PBE+D3(BJ) predicts that a sheet of WMoS3Se (Cm) (1 layer) (remark: doubtful) has a CBM depth below vacuum of 4.03 eV.

PBE+D2 predicts that Li<sub>2</sub>H<sub>4</sub>O<sub>2</sub>BrCl (P2<sub>1</sub>/m) (remark: doubtful: it includes the strain energy of another functional's geometry) has a heat of formation of -1.44 eV/atom.

DFT (LDA) gives ordered Sn<sub>0.5</sub>Si<sub>0.5</sub>O<sub>2</sub>(100) surface (P-42<sub>1</sub>m) (4.5 Å film) a CBM depth below vacuum of 5.57 eV.

DFT-PBE gives the point defect V<sub>Ge</sub>[0] in ordered Ge<sub>1.5</sub>Si<sub>1.5</sub>N<sub>4</sub> (R3) (28-atom cell, from the pure elements) (remark: doubtful: it includes the strain energy of another functional's geometry) a defect formation energy of 7.63 eV.

vdW-DF-cx gives Sc substituting for Sb in Bi4Sb2Te9 (P-1) (1 in 4) (remark: doubtful: it includes the strain energy of another functional's geometry) a substitution energy E<sub>sub</sub> of -2.75 eV.

DFT-PBE gives a 2D slab of In<sub>5</sub>GaSe<sub>6</sub> (remark: doubtful: it includes the strain energy of another functional's geometry) a heat of formation of -0.50 eV/atom.

SevenNet-0 (machine-learned potential) predicts that Cs2ScInF6 (Fm-3m) has a bulk modulus B of 36 GPa.

DFT (LDA) gives anduoite (ruthenium diarsenide) a calculated E<sub>g</sub> (direct) of 0.774 eV.

DFT-PBEsol gives the point defect B<sub>i</sub>[0] in Hf<sub>2</sub>Ta<sub>3</sub>NbN<sub>6</sub> (P-6m2) (48-atom cell, from the pure elements) a defect formation energy of 3.75 eV.

DFT-PBE predicts that MoCoB (P-62m) has a magnetization M of 0.07 μB/atom.

DFT-PBEsol gives gallium sesquiselenide(0001) surface (P6<sub>1</sub>22) (9.6 Å film) an average nearest-neighbor distance of 2.391 Å, a film thickness t from the outermost nuclear positions of 7.133 Å and a shortest interatomic distance d<sub>min</sub> of 2.347 Å.

AM05 predicts that a (111) film of Co (about 8 Å thick) has a density of states within about 0.2 eV of the Fermi energy of 0.790 states/eV per atom, a DOS spin polarization near E<sub>F</sub> of -60.67 % and a largest single-site spin moment (m<sub>max</sub>) of 1.687 μ_B.

DFT-PBE predicts that diamond cubic elemental silicon(111) surface (6.3 Å film, hydrogen-capped) has an ionization potential of 4.94 eV.

DFT-PBE predicts that MgIn<sub>3</sub>(111) surface (Pm-3m) (8.0 Å film) has a surface formation energy of 0.35 J/m2.

DFT-PBE predicts that the (110) surface of MoC (F-43m) (11.5 Å film) has an electron work function of 4.83 eV. In the lab, MoC (phase not stated) shows a work function of 3.8 eV.

PET-OMat-S (machine-learned potential) gives ordered FeGe<sub>0.5</sub>Si<sub>0.5</sub> (P-6m2) a cell volume per atom of 13.7 Å³/atom.

DFT-PBE predicts that a 2D slab of ordered W<sub>0.5</sub>Mo<sub>0.5</sub>O<sub>3</sub> (Amm2) (2 layers) (remark: doubtful) has an electron work function of 8.74 eV.

DFT-PBE predicts that ordered AlP<sub>0.75</sub>As<sub>0.25</sub>(11-20) surface (R3m) (7.9 Å film) has a surface formation energy of 0.82 J/m2.

SCAN predicts that ordered Sn<sub>0.5</sub>Ge<sub>0.5</sub>N(010) surface (Ima2) (11.5 Å film) has a calculated E<sub>g</sub> (direct) of 1.239 eV.

DFT (LDA) gives a 2D slab of YMoSe<sub>3</sub> (P3m1) (2 layers) (remark: doubtful) an electron work function of 6.11 eV.

DFT-r2SCAN gives SnSi2Ge5 (P-42m) a cell volume per atom of 23.4 Å³/atom.

HSE06@PBE predicts that a 2D slab of WSeTe (P-3m1) (1 layer) has a calculated bandgap energy of 1.92 eV.

DFT-PBEsol gives the point defect Al<sub>Hg</sub> in PrHg<sub>2</sub>Cd (Fm-3m) (12.5% Al) (remark: not the ground state) a M<sub>tot</sub> per cell of 9.173 μ_B and a largest single-site spin moment (m<sub>max</sub>) of 2.037 μ_B.

DFT-PBEsol predicts that the (11-20) surface of MgMnMo2N4 (P-3m1) (7.1 Å film) has a surface formation energy of 2.92 J/m2.